| Formula | Case | Theory | Ta–F separation for the bond that undergoes scission in the reaction [angstrom] | Mayer bond order for the tantalum–fluorine bond that undergoes cleavage in the reaction | Si–H separation for the bond that undergoes scission in the reaction [angstrom] | Mayer bond order for the silicon–hydrogen bond that undergoes cleavage in the reaction | Ta–H distance (bond formed in the reaction) [angstrom] | Ta-H Mayer bond order (bond formed by the reaction) |
|---|---|---|---|---|---|---|---|---|
| TaH₂F₃···SiH₃F product complex formed by gas-phase ligand exchange between TaHF₄ and SiH₄ | singlet state | ωB97X-D3(BJ) | 2.40 | 0.18 | 2.54 | 0.04 | 1.77 | 0.92 |